{"compound": "tetragonal AgInAl₂Te₄", "space_group": "I4̄", "method": "DFT (PBEsol)", "volume per atom [Å³/atom]": 29.4}